DFT results

r2SCAN meta-GGA run on Tl5Ag4Te4 in I4/m finished: density = 8.54 g/cm³, energy above competing phases = 37 meV/atom, cohesive energy = 2.61 eV/atom, states at Fermi level = 0.12 per eV per atom
r2SCAN meta-GGA run on Ti2Fe3Si in P6_3/mmc finished: largest atomic moment = 2.14 μB, magnetisation = 0.61 T, size of the spin polarisation at Fermi level = 34 %